Calculated properties

| Crystal | Space group | Case | Method | Calculated maximum bandgap in the neighbourhood of the Fermi energy [eV] | Calculated energy separation between the highest filled and lowest empty states [eV] |
|---|---|---|---|---|---|
| Cd₆HgS₄Se₃ | R3m | neutral S self-interstitial, 42-atom supercell | HISS | 1.671 | 1.671 |
| cubic CaO₃Si perovskite | Pm3̄m | - | DD-PBE0 | 6.959 | 6.959 |